When the (11-20) surface of Ga3Al2N2As3 in R3m (5.5 Å film) is calculated with PBEsol, the ionization potential (IP) is 5.10 eV.
We ran HSE06 on the Ag2S2Sr(0001) surface in No. 164 (6.9 Å film) and found that its ionization potential (IP) is 4.97 eV.
When the AsCaPt(110) surface in No. 26 (11.7 Å film) is calculated with HISS, the ionization potential (IP) is 4.18 eV.
We ran PBEsol on a film with its surfaces parallel to the (010) planes of magnesium telluride (about 14 Å thick, with Se for the outermost Te) and found that its ionization potential (IP) is 5.62 eV.
When the (100) surface of CuTa2O6 in P-1 (14.6 Å film) is calculated with HSE06 (remark: not the ground state), the ionization potential (IP) is 7.29 eV.
We ran r²SCAN on the Br2CaClNa(100) surface in No. 63 (6.2 Å film) and found that its ionization potential (IP) is 5.94 eV.
When the Al2BaTe4(100) surface in No. 125 (4.2 Å film) is calculated with PBEsol, the ionization potential (IP) is 5.28 eV.
When the ordered In0.6Al0.4As0.2Sb0.8(100) surface in No. 5 (9.9 Å film) is calculated with PBEsol, the ionization potential (IP) is 4.97 eV.
We ran SG4 on a film with its surfaces parallel to the (11-20) planes of Cs2I3K (about 10 Å thick ({110} on the underlying cubic axes), with Tl for the outermost Cs) and found that its ionization potential (IP) is 5.41 eV.
When the KLiO2Zn(110) surface in No. 12 (9.4 Å film) is calculated with OFR2, the ionization potential (IP) is 3.55 eV.
When the CuNbO3(010) surface in No. 2 (4.5 Å film) is calculated with r²SCAN+D3(BJ)-ATM, the ionization potential (IP) is 5.58 eV.
We ran sX-LDA on the ordered Si0.5Ge0.25Sn0.25(100) surface in No. 40 (8.0 Å film, hydrogen-capped) and found that its ionization potential (IP) is 4.87 eV.